According to r²SCAN, PdCo2Pt [#99] (with the lattice vectors of FeCo2Pd) (remark: doubtful: it relaxed to a cell whose proportions differ from the given one's by over 8%) has a density of states within about 0.2 eV of the Fermi level of 0.804 states/eV per atom, a mean Fermi velocity of 3.783 10⁵ m/s, a spin polarisation near the Fermi level of -66.71 % and a largest spin moment on one atom of 2.121 μB. At the GGA-PBEsol level, InPO2 [R-3m] shows a density of states within about 0.2 eV of the Fermi level of 0.181 states/eV per atom, a mean Fermi velocity of 9.033 10⁵ m/s, a shear modulus (Hill average) of 50.86 GPa, a Young's modulus (Hill average) of 135.0 GPa, an elastic constant C11 of 168.7 GPa and an elastic constant C12 of 86.84 GPa.